{"compound": "ZrPt6Cu", "space_group": "P4/mmm", "system": "at 16 GPa", "method": "DFT-PBEsol", "density of states within about 0.2 eV of the Fermi level [states/eV per atom]": 0.784}
{"compound": "LuCo2In", "space_group": "Pmma", "method": "EV93", "density of states within about 0.2 eV of the Fermi level [states/eV per atom]": 1.008, "spin polarisation near the Fermi level [%]": -58.91, "largest spin moment on one atom [μB]": 1.646}
{"compound": "PdFe4", "space_group": "C2/m, No. 12", "system": "lattice parameters set to PdNi4 values", "method": "DFT-r2SCAN", "density of states within about 0.2 eV of the Fermi level [states/eV per atom]": 0.743, "spin polarisation near the Fermi level [%]": -67.43, "largest spin moment on one atom [μB]": 2.827}
{"compound": "ordered HfSSe0.5Te0.5", "space_group": "Cm, No. 8", "system": "external pressure of 1 GPa", "method": "mBEEF", "density of states within about 0.2 eV of the Fermi level [states/eV per atom]": 0.065}
{"compound": "Ca5Cd4Sn", "space_group": "P4/mmm", "method": "DFT-r2SCAN", "density of states within about 0.2 eV of the Fermi level [states/eV per atom]": 0.569}
{"compound": "VPd3", "space_group": "Pm-3m", "method": "DFT-r2SCAN", "remark": "doubtful: the cells may be in different spin or electronic states, so their differences needn't come from the stated change", "density of states within about 0.2 eV of the Fermi level [states/eV per atom]": 1.208, "mean Fermi velocity [10⁵ m/s]": 2.336, "spin polarisation near the Fermi level [%]": 79.69, "largest spin moment on one atom [μB]": 1.689}
{"compound": "SrRu2Ga2", "space_group": "I4/mmm", "method": "PBEsol+SOC", "density of states within about 0.2 eV of the Fermi level [states/eV per atom]": 1.066}
{"compound": "cubic LaTiO3", "space_group": "Pm-3m, No. 221", "method": "AM05", "density of states within about 0.2 eV of the Fermi level [states/eV per atom]": 0.377}